Calculated properties

Q: What does DFT-r2SCAN give for LiAlF4 (Pnc2)?
A: The shear modulus is 52 GPa and the Young's modulus is 127 GPa.

Task: estimate the DFT-r2SCAN result for La2Nb2As2O3 (I4/mmm).
Answer: shear modulus 56.2 GPa and Young's modulus 142 GPa

Task: estimate the DFT-r2SCAN result for FeO(OH) (Pca21).
Answer: shear modulus 83 GPa and Young's modulus 211 GPa

Task: estimate the r2SCAN+rVV10 result for CsTl4I5 (I4/m).
Answer: shear modulus 6 GPa and Young's modulus 15 GPa

Q: What does DFT-r2SCAN give for Pd2Ga (Pnma)?
A: The shear modulus is 46 GPa and the Young's modulus is 127 GPa.

Task: estimate the DFT-r2SCAN result for antiperovskite Ni3CdC.
Answer: shear modulus 63 GPa and Young's modulus 172 GPa

Task: estimate the r2SCAN+rVV10 result for RbTl3Te4 (I422).
Answer: shear modulus 14 GPa and Young's modulus 35 GPa

Q: What does r2SCAN+U give for MoBO4 (I41/amd)?
A: The shear modulus is 134 GPa and the Young's modulus is 342 GPa.

Q: What does DFT-r2SCAN give for BaNi3In4Ga (P6/mmm)?
A: The shear modulus is 33 GPa and the Young's modulus is 82 GPa.

Q: What does r2SCAN+U give for CeLuPaO6 (Cmcm)?
A: The shear modulus is 87 GPa and the Young's modulus is 230 GPa.

Task: estimate the DFT-r2SCAN result for Zr2Be3Si (P-6m2).
Answer: shear modulus 106 GPa and Young's modulus 253 GPa

Q: What does DFT-r2SCAN give for WPt2Zn (P4/mmm)?
A: The shear modulus is 104.1 GPa and the Young's modulus is 272 GPa.

Q: What does DFT-r2SCAN give for CaLu4Au5 (Cmcm)?
A: The shear modulus is 26 GPa and the Young's modulus is 72 GPa.

Q: What does DFT-r2SCAN give for BaIr2Zn3 (P6/mmm)?
A: The shear modulus is 41 GPa and the Young's modulus is 108 GPa.

Q: What does DFT-r2SCAN give for HfCuGe (I4/mmm)?
A: The shear modulus is 87 GPa and the Young's modulus is 218 GPa.

Task: estimate the DFT-r2SCAN result for MoCoB (Pnma).
Answer: shear modulus 195 GPa and Young's modulus 489 GPa

Q: What does DFT-r2SCAN give for Rb2TaNbO6 (P4mm)?
A: The shear modulus is 34 GPa and the Young's modulus is 87 GPa.

Q: What does DFT-r2SCAN give for rocksalt EuS (Fm-3m)?
A: The shear modulus is 41 GPa and the Young's modulus is 98 GPa.

Q: What does DFT-PBE give for NaH (F-43m)?
A: The shear modulus is 7 GPa and the Young's modulus is 19 GPa.

Task: estimate the DFT-r2SCAN result for Cd2UO5 (C2/c).
Answer: shear modulus 26 GPa and Young's modulus 71 GPa

Task: estimate the r2SCAN+rVV10 result for SrPdF4 (I4/mcm).
Answer: shear modulus 24 GPa and Young's modulus 65 GPa

Task: estimate the DFT-r2SCAN result for CeCo3B2 (P6/mmm).
Answer: shear modulus 125.1 GPa and Young's modulus 311 GPa

Q: What does DFT-r2SCAN give for epsilon-Au3In?
A: The shear modulus is 13.7 GPa and the Young's modulus is 39.5 GPa.

Q: What does r2SCAN+rVV10 give for Ra4Ba4PbGe3 (Pm)?
A: The shear modulus is 13 GPa and the Young's modulus is 33 GPa.

Task: estimate the DFT-r2SCAN result for Ti3ZnC (Pm-3m).
Answer: shear modulus 117 GPa and Young's modulus 282 GPa

Q: What does DFT-r2SCAN give for Ta3C2P (P63/mmc)?
A: The shear modulus is 178 GPa and the Young's modulus is 442 GPa.

Task: estimate the DFT-r2SCAN result for WOsGe (F-43m).
Answer: shear modulus 85 GPa and Young's modulus 228 GPa

Task: estimate the r2SCAN+rVV10 result for Hg3B4O8 (P-1).
Answer: shear modulus 19 GPa and Young's modulus 49 GPa

Q: What does DFT-r2SCAN give for YSc2NbN4 (I4/mmm)?
A: The shear modulus is 162 GPa and the Young's modulus is 393 GPa.

Task: estimate the DFT-r2SCAN result for GdAu2In (Fm-3m).
Answer: shear modulus 21 GPa and Young's modulus 58 GPa

Task: estimate the DFT-r2SCAN result for NbW9 (P4/mmm).
Answer: shear modulus 146 GPa and Young's modulus 378 GPa

Q: What does r2SCAN+rVV10 give for CaCuBi (P63/mmc) (spin polarization neglected)?
A: The shear modulus is 34.1 GPa and the Young's modulus is 84.2 GPa.